First-principles data

compound  system  functional  remark  Δ<sub>r</sub>S(298 K, 1 bar) [J/(mol K)]  ZPE contribution to the enthalpy of reaction [kJ/mol]
gas-phase reaction of Co(acac)2 with HI to form Co(acac)I and enol acetylacetone  Hacac: acetylacetone (enol), acac: acetylacetonate  ωB97X-D3(BJ)  -  46.9  14.3
protolytic elimination of HF from ReF<sub>6</sub> + HI to form ReF<sub>5</sub>I in the gas phase  -  ωB97X-D3(BJ)  -  1.5  8.2
protolytic elimination of HCl from AlH<sub>2</sub>Cl + H<sub>2</sub> to form AlH<sub>3</sub> in the gas phase  -  ωB97X-D3(BJ)  -  10.5  1.9
the gas-phase reaction Mo(MeCp)(CO)(NO) + Si(CH3)(OSiH3)3 → Mo(Si(OSiH3)3)(MeCp)(CH3)(CO)(NO)  second reactant: a molecular model of a methyl; surface modeled: a low-k organosilicate  ωB97X-D3(BJ)  the path may end in a higher isomer of the product  -206.9  5.8